Computed values

According to r²SCAN, TbLiGe in P-62m, no. 189 has an interband imaginary permittivity ε″ at 3 eV of 14 and an interband imaginary permittivity ε″ at 5 eV of 6.0.
At the r²SCAN level, FeHfC in P-62m, no. 189 shows an interband imaginary permittivity ε″ at 3 eV of 16 and an interband imaginary permittivity ε″ at 5 eV of 11.
According to r²SCAN, titanium (Ti) in Fmmm, no. 69 has an interband imaginary permittivity ε″ at 0.5 eV of 65, an interband imaginary permittivity ε″ at 0.75 eV of 35, an interband imaginary permittivity ε″ at 1 eV of 28, an interband imaginary permittivity ε″ at 1.25 eV of 22, an interband imaginary permittivity ε″ at 1.5 eV of 24 and an interband imaginary permittivity ε″ at 2 eV of 12.
At the r2SCAN+rVV10 level, Rh₃PdSe₈ in C2/m, no. 12 shows an interband imaginary permittivity ε″ at 0.5 eV of 36, an interband imaginary permittivity ε″ at 0.75 eV of 36, an interband imaginary permittivity ε″ at 1 eV of 38, an interband imaginary permittivity ε″ at 1.25 eV of 24, an interband imaginary permittivity ε″ at 1.5 eV of 18 and an interband imaginary permittivity ε″ at 2 eV of 18.